## single gold atom on the (100) face of tungsten
r2SCAN+rVV10 results
remark: the slab's magnetism may be an artefact
distance to the nearest W atom (at the easiest hop's saddle): 2.64 Å
height above the clean surface's outermost atom (at the easiest hop's saddle): 2.27 Å
Bader charge (at the easiest hop's saddle): -0.56 e
magnitude of its Hirshfeld spin moment (at the easiest hop's saddle): 0.00 μB

## zinc-doped Hf₀.₅Zr₀.₅O₂ in the polar Pca2_1 phase, Zn on 3.12% of cation sites with compensating V_O on 1.56% of O sites, Zr₁₆Hf₁₅ZnO₆₃ SQS (one configuration), (001) film strained biaxially by 0%, collective polarization reversal, o-t-o path
HSE06 on r2SCAN+rVV10 geometries results
calculated band gap (at the transition state): 5.5 eV

## gallium zinc oxide (amorphous, 5 Ga per 1 Zn), O atom (neighbours Ga at 1.84 Å (which has 4 O), Ga at 1.87 Å (4 O), Ga at 1.97 Å (5 O); 3.14 Å from the defect) at an O vacancy (charge +2; the missing O was bonded to 3 Ga; nearest metals Ga at 1.5 Å, Ga at 2.0 Å, Ga at 2.8 Å, Ga at 3.0 Å and Ga at 3.4 Å)
r2SCAN results
remark: such values missed their lab check; a learned potential made the glass
quadrupole coupling C_Q of ¹⁷O: 6.09 MHz
field-gradient asymmetry η: 0.13

## PtAl [P213], rearranged defect that replaces one Al with N
r2SCAN results
remark: not checked against measurements
formation energy relative to that of interstitial N next to a vacancy of Al: -0.37 eV